First-principles data

[LAK] MnFe (P-6m2): DOS within ~0.2 eV of EF = 1.154 states/eV per atom, Fermi-surface average of vF = 3.377 10⁵ m/s
[WC] tetragonal Cd2 Ga2 Sr1 (I4/mmm, tetragonal): DOS within ~0.2 eV of EF = 0.364 states/eV per atom
[DFT (r2SCAN)] orthorhombic Al1 Ge1 Si1 Ti2 (Imm2, orthorhombic): DOS within ~0.2 eV of EF = 0.491 states/eV per atom
[rVV10] trigonal Hf3 Se5 Te1 (P3m1, trigonal): DOS within ~0.2 eV of EF = 0.186 states/eV per atom, shear modulus (VRH average) = 21.68 GPa, aggregate Young's modulus Y (VRH) = 53.65 GPa, elastic modulus C11 = 99.81 GPa, elastic modulus C12 = 20.43 GPa, elastic modulus C13 = 12.25 GPa
[r2SCAN+rVV10] trigonal Ir2 Mo1 Si2 (P-3m1, trigonal): DOS within ~0.2 eV of EF = 0.663 states/eV per atom
[hybrid DFT (HSE06)] tetragonal Cu1 Hf3 Rh2 (P4/mmm, tetragonal), in the Hf3Co2Cu lattice: DOS within ~0.2 eV of EF = 0.558 states/eV per atom
[PBEsol+SOC] tetragonal C1 Ge4 Sn1 (I-4m2, tetragonal), +1.5% (001) biaxial strain, out-of-plane dimension fixed (remark: doubtful: the average over energy may be far from the value at the Fermi level itself, and can even change the other way): DOS within ~0.2 eV of EF = 0.213 states/eV per atom
[DFT-PBEsol] tetragonal Nb2 Pt3 Ta1 (P4/mmm, tetragonal): DOS within ~0.2 eV of EF = 0.605 states/eV per atom, shear modulus (VRH average) = 127.5 GPa, aggregate Young's modulus Y (VRH) = 329.1 GPa, elastic modulus C11 = 480.5 GPa, elastic modulus C12 = 105.6 GPa, elastic modulus C13 = 185.5 GPa
[DFT-PBEsol] kotulskite (PdTe): DOS within ~0.2 eV of EF = 0.508 states/eV per atom, Fermi-surface average of vF = 5.911 10⁵ m/s, isotropically averaged Drude plasma energy = 5.910 eV, ab-plane unscreened plasma frequency = 5.371 eV, c-axis Drude plasma frequency = 6.862 eV, orientation-averaged ρλ product = 9.332 10⁻¹⁶ Ω m²
[hybrid DFT (HSE06)] tetragonal As1 Ca1 Ge1 Ru2 (I4mm, tetragonal), biaxially strained by +1% in the (100) plane: DOS within ~0.2 eV of EF = 0.385 states/eV per atom, strain energy Es = 2.515 meV/atom, average in-plane stress (σxx + σyy)/2 (tensile > 0) = 2.208 GPa
[DFT (r2SCAN)] tetragonal Cu1 Pt1 Ti4 (P4/mmm, tetragonal): DOS within ~0.2 eV of EF = 0.660 states/eV per atom
[r2SCAN+D3(BJ)-ATM+SOC] monoclinic As1 La4 P1 Sb2 (P2/m, monoclinic): DOS within ~0.2 eV of EF = 0.085 states/eV per atom
[DFT-PBEsol] tetragonal Ge1 Ru2 Si1 Y1 (I4mm, tetragonal), biaxially strained by +3% in the (001) plane (remark: doubtful: the average over energy may be far from the value at the Fermi level itself, and can even change the other way): DOS within ~0.2 eV of EF = 0.471 states/eV per atom
[HISS] tetragonal Nb3 W5 (P-4m2, tetragonal) (remark: doubtful): DOS within ~0.2 eV of EF = 0.659 states/eV per atom
[DFT (LDA)] trigonal Cu1 Sb1 Sn1 (P3m1, trigonal): DOS within ~0.2 eV of EF = 0.419 states/eV per atom, Fermi-surface average of vF = 10.32 10⁵ m/s
[SG4] tetragonal Al1 Ba1 Cu1 Si2 (I-4m2, tetragonal), under uniaxial strain of -0.8% in the [001] direction: DOS within ~0.2 eV of EF = 0.223 states/eV per atom, strain energy Es = 0.347 meV/atom, uniaxial tensile stress (negative in compression) = -0.840 GPa
[PBEsol+SOC] TiHf2V (F-43m): DOS within ~0.2 eV of EF = 1.726 states/eV per atom, maximum local spin moment = 1.631 μB, largest single-atom μ_orb (magnitude) = 0.063 μB
[optB88-vdW] orthorhombic B4 Co2 Mo1 (Immm, orthorhombic): DOS within ~0.2 eV of EF = 0.282 states/eV per atom
[vdW-DF-cx] rhombohedral C2 Hf1 V2 (R-3m, rhombohedral): DOS within ~0.2 eV of EF = 0.436 states/eV per atom
[DFT (LDA)] rhombohedral Al1 Cd1 Y4 Zn2 (R-3m, rhombohedral): DOS within ~0.2 eV of EF = 0.923 states/eV per atom
[DFT (r2SCAN)] tetragonal Pd1 Rh3 (P4/mmm, tetragonal): DOS within ~0.2 eV of EF = 1.400 states/eV per atom, Fermi-surface average of vF = 3.658 10⁵ m/s, isotropically averaged Drude plasma energy = 7.361 eV, ab-plane unscreened plasma frequency = 7.655 eV, c-axis Drude plasma frequency = 6.734 eV, orientation-averaged ρλ product = 4.500 10⁻¹⁶ Ω m²
[DFT-PBEsol] monoclinic Hf1 P2 Si1 (Pm, monoclinic): DOS within ~0.2 eV of EF = 0.030 states/eV per atom, shear modulus (VRH average) = 92.37 GPa, aggregate Young's modulus Y (VRH) = 224.2 GPa, Poisson's ratio (Hill) = 0.213, longitudinal wave speed cL in a polycrystal = 6.049 km s⁻¹, transverse wave speed cT in a polycrystalline solid = 3.651 km s⁻¹
[WC] orthorhombic Ir1 Mn1 Ni1 Sn1 (Pmmm, orthorhombic): DOS within ~0.2 eV of EF = 0.507 states/eV per atom, Fermi-surface average of vF = 3.484 10⁵ m/s, near-EF spin polarization = -36.54 %, maximum local spin moment = 3.437 μB
[rVV10] Nb2S (P4/nmm), +2% uniaxial strain along [110]: DOS within ~0.2 eV of EF = 0.680 states/eV per atom, strain energy Es = 4.833 meV/atom, uniaxial tensile stress (negative in compression) = 4.423 GPa